Relaxed structures from a DFT study of Sn on Zn's site at the threading edge (a-type) dislocation in ZnO (P63mc)

They can include metastable forms and reference structures, such as a clean host or a free molecule. Learned potentials proposed many of the starting structures, and made any amorphous part.

The defect in the perfect supercell (O336SnZn335, charge +1, net moment 1 μB), relaxed in r2SCAN:
672
Lattice="17.7938 -19.6126 0 21.0291 19.6126 0 0 0 10.4225" pbc="T T T"
Sn 17.794 -17.745 0.017
Zn 16.107 -14.865 0.041
Zn 19.482 -14.864 0.041
Zn 22.674 -14.927 0.006
Zn 14.541 -12.11 0.002
Zn 17.794 -12.107 0.011
Zn 21.047 -12.109 0.001
Zn 1.651 -1.034 0.041
Zn 4.882 -0.951 0.011
Zn 33.94 -0.952 0.01
Zn 37.172 -1.035 0.041
Zn 3.338 1.889 0.041
Zn 6.507 1.868 0.001
Zn 32.316 1.867 0.001
Zn 35.485 1.888 0.041
Zn 33.943 4.684 0.006
Zn 17.776 15.844 0.001
Zn 21.029 15.844 0.006
Zn 24.282 15.845 0.002
O 17.794 -17.745 2.04
O 16.18 -14.946 2.004
O 19.408 -14.945 2.004
O 22.646 -14.943 1.982
O 11.322 -12.141 1.971
O 14.556 -12.14 1.978
O 17.794 -12.141 1.986
O 21.032 -12.139 1.978
O 24.266 -12.14 1.97
O 9.704 -9.34 1.965
O 12.939 -9.338 1.968
O 16.175 -9.338 1.97
O 19.413 -9.338 1.97
O 22.649 -9.337 1.966
O 25.883 -9.338 1.962
O 8.087 -6.539 1.965
O 11.322 -6.536 1.963
O 14.558 -6.536 1.963
O 17.794 -6.536 1.963
O 21.03 -6.536 1.961
O 24.266 -6.536 1.96
O 27.5 -6.537 1.96
O 30.735 -6.539 1.962
O 6.47 -3.737 1.971
O 9.705 -3.735 1.965
O 12.941 -3.734 1.961
O 16.176 -3.734 1.959
O 19.412 -3.734 1.958
O 22.647 -3.734 1.958
O 25.882 -3.734 1.959
O 29.117 -3.736 1.963
O 32.352 -3.737 1.97
O 1.617 -0.93 2.004
O 4.853 -0.934 1.987
O 8.089 -0.933 1.97
O 11.324 -0.933 1.962
O 14.559 -0.933 1.958
O 17.794 -0.933 1.956
O 21.029 -0.933 1.956
O 24.264 -0.933 1.957
O 27.499 -0.933 1.961
O 30.734 -0.934 1.97
O 33.97 -0.935 1.986
O 37.206 -0.93 2.004
O 3.231 1.866 2.004
O 6.473 1.87 1.978
O 9.708 1.869 1.966
O 12.943 1.869 1.959
O 16.177 1.869 1.956
O 19.412 1.869 1.955
O 22.646 1.869 1.956
O 25.88 1.869 1.959
O 29.114 1.869 1.966
O 32.35 1.869 1.978
O 35.592 1.866 2.004
O 8.089 4.671 1.969
O 11.325 4.67 1.961
O 14.559 4.67 1.957
O 17.794 4.67 1.956
O 21.029 4.67 1.956
O 24.263 4.67 1.958
O 27.498 4.67 1.962
O 30.734 4.67 1.97
O 33.971 4.669 1.982
O 9.707 7.472 1.963
O 12.941 7.471 1.959
O 16.177 7.471 1.958
O 19.411 7.471 1.958
O 22.646 7.471 1.959
O 25.881 7.471 1.961
O 29.116 7.471 1.964
O 11.324 10.273 1.96
O 14.559 10.271 1.96
O 17.794 10.271 1.961
O 21.029 10.271 1.962
O 24.264 10.271 1.963
O 27.499 10.271 1.963
O 16.176 13.071 1.966
O 19.412 13.073 1.969
O 22.646 13.073 1.97
O 25.882 13.071 1.968
O 17.794 15.873 1.978
O 21.029 15.877 1.982
O 24.264 15.873 1.978
Zn 14.541 -15.867 2.633
Zn 21.047 -15.867 2.633
Zn 12.932 -13.067 2.607
Zn 22.657 -13.066 2.606
Zn 16.169 -13.047 2.621
Zn 19.419 -13.046 2.621
Zn 11.32 -10.269 2.595
Zn 14.554 -10.26 2.6
Zn 17.794 -10.256 2.603
Zn 21.034 -10.259 2.599
Zn 24.269 -10.267 2.594
Zn 27.502 -10.272 2.589
Zn 9.707 -7.471 2.592
Zn 12.94 -7.465 2.592
Zn 16.176 -7.462 2.592
Zn 19.413 -7.462 2.592
Zn 22.649 -7.464 2.59
Zn 25.883 -7.469 2.588
Zn 29.115 -7.473 2.588
Zn 4.861 -4.681 2.601
Zn 8.094 -4.674 2.594
Zn 11.327 -4.668 2.59
Zn 14.56 -4.665 2.588
Zn 17.795 -4.664 2.587
Zn 21.03 -4.664 2.586
Zn 24.264 -4.666 2.586
Zn 27.496 -4.67 2.588
Zn 30.728 -4.675 2.592
Zn 3.256 -1.889 2.622
Zn 6.484 -1.875 2.604
Zn 9.714 -1.869 2.593
Zn 12.946 -1.866 2.588
Zn 16.178 -1.865 2.585
Zn 19.412 -1.865 2.584
Zn 22.645 -1.865 2.584
Zn 25.878 -1.867 2.587
Zn 29.109 -1.871 2.592
Zn 32.338 -1.876 2.603
Zn 35.567 -1.89 2.621
Zn 4.881 0.927 2.622
Zn 8.103 0.933 2.6
Zn 11.332 0.934 2.59
Zn 14.563 0.935 2.585
Zn 17.795 0.935 2.583
Zn 21.028 0.935 2.583
Zn 24.26 0.934 2.585
Zn 27.491 0.933 2.59
Zn 30.72 0.931 2.599
Zn 33.942 0.926 2.621
Zn 6.483 3.74 2.607
Zn 9.714 3.738 2.593
Zn 12.945 3.737 2.587
Zn 16.178 3.736 2.584
Zn 19.411 3.736 2.583
Zn 22.644 3.735 2.584
Zn 25.877 3.736 2.587
Zn 29.109 3.736 2.594
Zn 32.34 3.739 2.607
Zn 8.095 6.542 2.595
Zn 11.327 6.538 2.589
Zn 14.56 6.537 2.586
Zn 17.794 6.535 2.585
Zn 21.028 6.535 2.585
Zn 24.262 6.536 2.587
Zn 27.495 6.537 2.59
Zn 30.728 6.54 2.596
Zn 12.941 9.337 2.587
Zn 16.175 9.335 2.587
Zn 19.411 9.334 2.588
Zn 22.646 9.334 2.589
Zn 25.881 9.336 2.59
Zn 29.116 9.338 2.592
Zn 14.555 12.135 2.59
Zn 17.791 12.133 2.593
Zn 21.028 12.132 2.595
Zn 24.266 12.133 2.594
Zn 27.502 12.136 2.593
Zn 16.167 14.931 2.599
Zn 19.409 14.929 2.606
Zn 22.649 14.929 2.607
Zn 21.029 17.724 2.633
Zn 17.794 -15.798 2.704
Zn 1.686 0.894 2.704
Zn 37.136 0.893 2.704
O 14.555 -15.875 4.605
O 21.033 -15.875 4.605
O 12.941 -13.074 4.584
O 16.176 -13.07 4.595
O 19.412 -13.069 4.595
O 22.647 -13.073 4.583
O 11.325 -10.272 4.573
O 14.559 -10.269 4.577
O 17.794 -10.268 4.58
O 21.029 -10.268 4.576
O 24.264 -10.272 4.571
O 27.498 -10.274 4.567
O 9.708 -7.472 4.569
O 12.942 -7.469 4.569
O 16.177 -7.467 4.57
O 19.412 -7.467 4.569
O 22.646 -7.468 4.567
O 25.88 -7.471 4.566
O 29.115 -7.473 4.566
O 4.857 -4.673 4.578
O 8.092 -4.671 4.572
O 11.326 -4.669 4.568
O 14.56 -4.667 4.566
O 17.794 -4.666 4.564
O 21.029 -4.667 4.564
O 24.263 -4.668 4.564
O 27.497 -4.67 4.566
O 30.731 -4.672 4.57
O 3.24 -1.872 4.596
O 6.475 -1.87 4.581
O 9.709 -1.869 4.57
O 12.943 -1.867 4.565
O 16.177 -1.866 4.563
O 19.412 -1.866 4.562
O 22.646 -1.866 4.562
O 25.88 -1.867 4.564
O 29.113 -1.869 4.569
O 32.348 -1.871 4.58
O 35.583 -1.872 4.595
O 4.858 0.932 4.596
O 8.093 0.932 4.577
O 11.327 0.934 4.567
O 14.56 0.935 4.563
O 17.794 0.935 4.561
O 21.028 0.935 4.561
O 24.262 0.935 4.563
O 27.496 0.933 4.567
O 30.73 0.932 4.576
O 33.965 0.931 4.595
O 6.472 3.735 4.583
O 9.707 3.735 4.571
O 12.942 3.736 4.565
O 16.176 3.736 4.562
O 19.411 3.737 4.561
O 22.646 3.737 4.562
O 25.881 3.736 4.565
O 29.116 3.735 4.571
O 32.351 3.735 4.584
O 8.088 6.538 4.573
O 11.322 6.537 4.566
O 14.558 6.537 4.563
O 17.794 6.538 4.563
O 21.029 6.538 4.563
O 24.264 6.537 4.564
O 27.5 6.537 4.568
O 30.735 6.537 4.574
O 12.939 9.338 4.565
O 16.175 9.338 4.565
O 19.411 9.339 4.566
O 22.647 9.339 4.567
O 25.883 9.338 4.568
O 29.119 9.338 4.569
O 14.555 12.139 4.568
O 17.792 12.139 4.571
O 21.029 12.14 4.573
O 24.266 12.139 4.572
O 27.503 12.139 4.57
O 16.172 14.939 4.576
O 19.41 14.941 4.583
O 22.648 14.941 4.584
O 21.029 17.739 4.605
O 17.794 -15.877 4.656
O 1.618 0.933 4.656
O 37.205 0.933 4.656
Zn 16.15 -14.919 5.236
Zn 19.438 -14.919 5.235
Zn 22.666 -14.931 5.22
Zn 11.315 -12.135 5.204
Zn 14.548 -12.126 5.212
Zn 17.794 -12.123 5.217
Zn 21.04 -12.124 5.212
Zn 24.273 -12.133 5.203
Zn 9.704 -9.338 5.198
Zn 12.937 -9.331 5.2
Zn 16.175 -9.327 5.203
Zn 19.414 -9.327 5.202
Zn 22.652 -9.329 5.199
Zn 25.885 -9.335 5.195
Zn 8.091 -6.541 5.198
Zn 11.324 -6.535 5.196
Zn 14.559 -6.531 5.196
Zn 17.795 -6.529 5.195
Zn 21.031 -6.53 5.194
Zn 24.266 -6.533 5.193
Zn 27.498 -6.537 5.193
Zn 30.731 -6.542 5.195
Zn 6.479 -3.743 5.204
Zn 9.711 -3.737 5.197
Zn 12.944 -3.733 5.194
Zn 16.178 -3.731 5.192
Zn 19.412 -3.731 5.191
Zn 22.646 -3.732 5.191
Zn 25.879 -3.734 5.192
Zn 29.111 -3.739 5.196
Zn 32.343 -3.744 5.202
Zn 1.625 -0.969 5.236
Zn 37.198 -0.97 5.235
Zn 4.868 -0.943 5.217
Zn 8.099 -0.937 5.203
Zn 11.33 -0.933 5.195
Zn 14.562 -0.932 5.191
Zn 17.795 -0.931 5.189
Zn 21.028 -0.931 5.189
Zn 24.261 -0.932 5.191
Zn 27.493 -0.934 5.194
Zn 30.723 -0.938 5.202
Zn 33.954 -0.944 5.217
Zn 3.269 1.879 5.236
Zn 6.49 1.87 5.212
Zn 9.717 1.869 5.199
Zn 12.947 1.869 5.192
Zn 16.179 1.869 5.189
Zn 19.412 1.869 5.188
Zn 22.644 1.869 5.189
Zn 25.876 1.868 5.192
Zn 29.106 1.868 5.199
Zn 32.333 1.869 5.212
Zn 35.554 1.878 5.235
Zn 8.099 4.674 5.203
Zn 11.329 4.671 5.195
Zn 14.561 4.67 5.191
Zn 17.794 4.669 5.189
Zn 21.028 4.669 5.189
Zn 24.261 4.669 5.191
Zn 27.493 4.67 5.195
Zn 30.724 4.672 5.204
Zn 33.951 4.68 5.22
Zn 9.71 7.474 5.196
Zn 12.943 7.47 5.192
Zn 16.176 7.469 5.191
Zn 19.411 7.468 5.191
Zn 22.645 7.468 5.192
Zn 25.88 7.469 5.194
Zn 29.113 7.472 5.198
Zn 11.323 10.272 5.193
Zn 14.557 10.268 5.193
Zn 17.792 10.267 5.195
Zn 21.028 10.266 5.196
Zn 24.265 10.267 5.196
Zn 27.5 10.269 5.196
Zn 16.171 13.065 5.199
Zn 19.409 13.062 5.203
Zn 22.648 13.062 5.203
Zn 25.886 13.065 5.2
Zn 17.785 15.858 5.212
Zn 21.029 15.853 5.22
Zn 24.272 15.858 5.212
Zn 17.794 -17.745 5.27
O 16.16 -14.929 7.218
O 19.428 -14.929 7.217
O 22.655 -14.938 7.199
O 11.319 -12.138 7.182
O 14.551 -12.133 7.19
O 17.794 -12.135 7.195
O 21.037 -12.132 7.189
O 24.269 -12.137 7.181
O 9.704 -9.339 7.176
O 12.937 -9.335 7.178
O 16.175 -9.335 7.181
O 19.413 -9.334 7.18
O 22.651 -9.334 7.176
O 25.884 -9.337 7.173
O 8.088 -6.539 7.176
O 11.322 -6.536 7.174
O 14.558 -6.535 7.174
O 17.794 -6.534 7.173
O 21.03 -6.534 7.172
O 24.267 -6.534 7.171
O 27.5 -6.537 7.171
O 30.734 -6.54 7.173
O 6.473 -3.739 7.182
O 9.706 -3.736 7.175
O 12.941 -3.734 7.172
O 16.177 -3.734 7.17
O 19.412 -3.734 7.169
O 22.647 -3.734 7.169
O 25.882 -3.734 7.17
O 29.116 -3.736 7.173
O 32.35 -3.739 7.18
O 1.621 -0.956 7.218
O 37.202 -0.956 7.217
O 4.858 -0.937 7.195
O 8.092 -0.934 7.181
O 11.326 -0.933 7.173
O 14.56 -0.932 7.169
O 17.794 -0.932 7.167
O 21.029 -0.932 7.167
O 24.263 -0.933 7.168
O 27.497 -0.933 7.172
O 30.731 -0.935 7.18
O 33.965 -0.938 7.195
O 3.256 1.875 7.218
O 6.482 1.87 7.19
O 9.712 1.87 7.176
O 12.944 1.869 7.17
O 16.178 1.869 7.167
O 19.412 1.869 7.166
O 22.645 1.869 7.167
O 25.878 1.869 7.17
O 29.111 1.869 7.176
O 32.341 1.869 7.19
O 35.567 1.875 7.217
O 8.093 4.672 7.181
O 11.326 4.671 7.173
O 14.56 4.67 7.168
O 17.794 4.67 7.167
O 21.029 4.67 7.167
O 24.263 4.67 7.169
O 27.496 4.67 7.173
O 30.73 4.671 7.182
O 33.962 4.674 7.199
O 9.708 7.473 7.174
O 12.942 7.471 7.17
O 16.177 7.47 7.169
O 19.411 7.47 7.169
O 22.646 7.47 7.17
O 25.881 7.47 7.172
O 29.115 7.471 7.176
O 11.324 10.273 7.171
O 14.558 10.27 7.171
O 17.794 10.27 7.172
O 21.029 10.27 7.174
O 24.264 10.27 7.174
O 27.499 10.27 7.174
O 16.174 13.068 7.176
O 19.411 13.069 7.181
O 22.647 13.069 7.181
O 25.883 13.068 7.178
O 17.79 15.865 7.189
O 21.029 15.867 7.199
O 24.268 15.865 7.19
O 17.794 -17.745 7.287
Zn 14.535 -15.864 7.835
Zn 21.053 -15.863 7.835
Zn 17.794 -15.823 7.752
Zn 12.93 -13.062 7.816
Zn 22.658 -13.061 7.815
Zn 16.168 -13.04 7.821
Zn 19.421 -13.039 7.821
Zn 11.319 -10.267 7.806
Zn 14.553 -10.255 7.809
Zn 17.794 -10.252 7.812
Zn 21.036 -10.254 7.808
Zn 24.27 -10.265 7.804
Zn 27.502 -10.271 7.8
Zn 9.707 -7.471 7.803
Zn 12.94 -7.463 7.803
Zn 16.176 -7.46 7.803
Zn 19.413 -7.459 7.802
Zn 22.649 -7.462 7.801
Zn 25.883 -7.468 7.799
Zn 29.115 -7.474 7.799
Zn 4.865 -4.685 7.809
Zn 8.096 -4.675 7.805
Zn 11.327 -4.668 7.801
Zn 14.561 -4.664 7.799
Zn 17.795 -4.663 7.798
Zn 21.03 -4.663 7.797
Zn 24.263 -4.665 7.797
Zn 27.495 -4.67 7.799
Zn 30.726 -4.676 7.803
Zn 3.261 -1.894 7.821
Zn 6.488 -1.877 7.812
Zn 9.716 -1.87 7.804
Zn 12.946 -1.866 7.799
Zn 16.179 -1.865 7.796
Zn 19.412 -1.864 7.795
Zn 22.645 -1.865 7.796
Zn 25.877 -1.867 7.798
Zn 29.107 -1.872 7.803
Zn 32.335 -1.878 7.811
Zn 35.561 -1.894 7.821
Zn 1.664 0.907 7.752
Zn 4.888 0.924 7.821
Zn 8.108 0.931 7.808
Zn 11.334 0.934 7.801
Zn 14.564 0.935 7.796
Zn 17.795 0.935 7.794
Zn 21.028 0.935 7.794
Zn 24.259 0.934 7.796
Zn 27.489 0.933 7.8
Zn 30.715 0.93 7.808
Zn 33.935 0.923 7.821
Zn 37.159 0.906 7.752
Zn 6.488 3.74 7.815
Zn 9.716 3.737 7.804
Zn 12.946 3.736 7.798
Zn 16.178 3.736 7.795
Zn 19.411 3.735 7.794
Zn 22.644 3.735 7.795
Zn 25.876 3.735 7.798
Zn 29.107 3.736 7.804
Zn 32.335 3.738 7.815
Zn 8.096 6.542 7.806
Zn 11.328 6.538 7.8
Zn 14.56 6.536 7.797
Zn 17.794 6.535 7.796
Zn 21.028 6.535 7.796
Zn 24.262 6.535 7.798
Zn 27.495 6.537 7.801
Zn 30.727 6.541 7.807
Zn 12.941 9.337 7.798
Zn 16.175 9.334 7.798
Zn 19.41 9.333 7.799
Zn 22.646 9.333 7.8
Zn 25.881 9.335 7.801
Zn 29.116 9.338 7.803
Zn 14.553 12.133 7.801
Zn 17.79 12.131 7.804
Zn 21.028 12.13 7.806
Zn 24.267 12.131 7.805
Zn 27.504 12.134 7.803
Zn 16.163 14.927 7.808
Zn 19.405 14.925 7.815
Zn 22.652 14.925 7.815
Zn 21.029 17.716 7.835
O 14.562 -15.879 9.819
O 21.026 -15.879 9.819
O 17.794 -15.837 9.81
O 12.944 -13.072 9.795
O 22.645 -13.072 9.794
O 16.176 -13.05 9.802
O 19.412 -13.049 9.802
O 11.325 -10.272 9.784
O 14.558 -10.26 9.787
O 17.794 -10.259 9.79
O 21.031 -10.259 9.786
O 24.263 -10.271 9.783
O 27.497 -10.274 9.778
O 9.709 -7.473 9.78
O 12.942 -7.466 9.78
O 16.177 -7.463 9.781
O 19.412 -7.463 9.78
O 22.647 -7.465 9.778
O 25.88 -7.471 9.777
O 29.113 -7.474 9.777
O 4.864 -4.679 9.787
O 8.095 -4.674 9.783
O 11.327 -4.669 9.779
O 14.56 -4.666 9.777
O 17.795 -4.665 9.776
O 21.029 -4.665 9.775
O 24.263 -4.667 9.775
O 27.495 -4.671 9.777
O 30.727 -4.675 9.781
O 3.258 -1.882 9.802
O 6.483 -1.875 9.79
O 9.713 -1.87 9.781
O 12.945 -1.867 9.776
O 16.178 -1.865 9.774
O 19.412 -1.865 9.773
O 22.645 -1.866 9.773
O 25.878 -1.868 9.775
O 29.109 -1.871 9.78
O 32.34 -1.876 9.79
O 35.566 -1.882 9.802
O 1.653 0.913 9.81
O 4.876 0.921 9.802
O 8.101 0.929 9.787
O 11.33 0.933 9.778
O 14.562 0.935 9.774
O 17.795 0.936 9.772
O 21.028 0.936 9.772
O 24.261 0.935 9.774
O 27.493 0.933 9.778
O 30.722 0.928 9.786
O 33.947 0.921 9.802
O 37.17 0.913 9.81
O 6.472 3.733 9.794
O 9.707 3.735 9.782
O 12.942 3.736 9.776
O 16.177 3.737 9.773
O 19.411 3.737 9.772
O 22.646 3.737 9.773
O 25.881 3.736 9.776
O 29.115 3.735 9.783
O 32.351 3.732 9.795
O 8.087 6.537 9.784
O 11.322 6.537 9.778
O 14.558 6.537 9.775
O 17.794 6.538 9.774
O 21.029 6.538 9.774
O 24.264 6.538 9.776
O 27.5 6.537 9.779
O 30.737 6.536 9.785
O 12.938 9.337 9.776
O 16.175 9.338 9.776
O 19.411 9.339 9.777
O 22.647 9.339 9.778
O 25.883 9.338 9.779
O 29.12 9.337 9.781
O 14.553 12.136 9.779
O 17.792 12.139 9.782
O 21.029 12.141 9.784
O 24.266 12.139 9.784
O 27.505 12.136 9.781
O 16.165 14.934 9.786
O 19.407 14.942 9.794
O 22.651 14.942 9.795
O 21.029 17.747 9.819
Zn 11.315 -12.134 10.416
Zn 24.274 -12.132 10.414
Zn 9.704 -9.338 10.409
Zn 12.934 -9.326 10.413
Zn 16.174 -9.321 10.415
Zn 19.415 -9.32 10.415
Zn 22.655 -9.325 10.411
Zn 25.885 -9.335 10.407
Zn 8.092 -6.542 10.409
Zn 11.324 -6.534 10.408
Zn 14.558 -6.529 10.407
Zn 17.795 -6.526 10.407
Zn 21.032 -6.528 10.406
Zn 24.266 -6.531 10.405
Zn 27.497 -6.538 10.405
Zn 30.729 -6.544 10.407
Zn 6.484 -3.747 10.416
Zn 9.713 -3.738 10.409
Zn 12.945 -3.732 10.405
Zn 16.178 -3.73 10.403
Zn 19.412 -3.729 10.402
Zn 22.646 -3.731 10.402
Zn 25.879 -3.734 10.404
Zn 29.109 -3.74 10.408
Zn 32.338 -3.748 10.415
Zn 8.105 -0.939 10.415
Zn 11.332 -0.933 10.407
Zn 14.563 -0.931 10.403
Zn 17.795 -0.93 10.401
Zn 21.028 -0.931 10.401
Zn 24.26 -0.932 10.402
Zn 27.491 -0.935 10.406
Zn 30.718 -0.94 10.415
Zn 9.722 1.869 10.411
Zn 12.949 1.87 10.404
Zn 16.18 1.87 10.401
Zn 19.412 1.87 10.4
Zn 22.643 1.869 10.401
Zn 25.874 1.869 10.404
Zn 29.101 1.868 10.411
Zn 8.101 4.674 10.414
Zn 11.33 4.671 10.406
Zn 14.562 4.67 10.402
Zn 17.795 4.669 10.401
Zn 21.028 4.669 10.401
Zn 24.261 4.669 10.403
Zn 27.493 4.67 10.407
Zn 30.722 4.672 10.415
Zn 9.71 7.473 10.407
Zn 12.942 7.47 10.404
Zn 16.176 7.468 10.402
Zn 19.411 7.468 10.403
Zn 22.645 7.468 10.403
Zn 25.88 7.469 10.405
Zn 29.113 7.471 10.409
Zn 11.323 10.271 10.405
Zn 14.556 10.266 10.405
Zn 17.792 10.266 10.406
Zn 21.028 10.266 10.407
Zn 24.265 10.266 10.408
Zn 27.5 10.267 10.408
Zn 16.168 13.06 10.411
Zn 19.408 13.061 10.414
Zn 22.649 13.061 10.415
Zn 25.889 13.06 10.413
